Calculated properties

We ran rev-vdW-DF2//r²SCAN+rVV10 on the etch step F2(g) → 2 F (each on 1 Ga) (F2 breaking its F-F bond) on uncovered GaN (101̄0) crystal face (0.99 nm² slab model) (remark: not checked against measurements) and found that its energy change on forming the product from the separated reactants is -5.18 eV.
We ran HISS on an O vacancy near the Si(001)/SiO₂ boundary (model no. 3) (0.4 Å into a-SiO₂ from interface 1, 2 Si neighbors, E_F = E_VBM(Si), O₂ molecule reference) (remark: one site in one model; not checked against measurements) and found that its defect formation energy in charge state +2 is 7.25 eV, its defect formation energy in charge state +1 is 7.63 eV and its defect formation energy in charge state 0 is 5.27 eV.
We ran optB86b-vdW on a stack of α-In2Se3 (fourfold side up), α-In2Se3 (fourfold side down) and α-In2Se3 (fourfold side down) (bottom to top) in AcBbA CaAbC BcCaB stacking (stacking listed bottom to top, anions in uppercase) (remark: not checked against measurements; rough, as the gap is nearly or fully closed) and found that its potential step (top vacuum minus bottom vacuum) is -579.9 mV and its out-of-plane dipole moment per unit area P_2D (positive upward) is -5.135 pC/m.
When hexagonal SiC (4H, P6₃mc) containing 7.6×10²⁰ O atoms/cm³ in place of 1.56% of the Si atoms (neutral dopants in a periodic supercell, hexagonal site with 4 C neighbours, lattice fixed at the undoped host's r2SCAN values, site symmetry m, without spin-orbit coupling) is calculated with HSE06 on r²SCAN geometries (remark: not checked against measurements; another form is close in energy, and other methods may prefer it), the conduction electron group velocity as a fraction of the undoped band's at the filling level for one electron per dopant atom, corrected for folding by the dopant superlattice is 0.99, the spectral weight of the unfolded conduction band at the level corresponding to one electron per dopant is 81 %, the O character of the conduction band at the Fermi level corresponding to one electron per dopant is 0.9 % and the percentage contribution of the replaced atom to the undoped conduction band, at the level it would fill to if each dopant gave one electron is 1.1 %.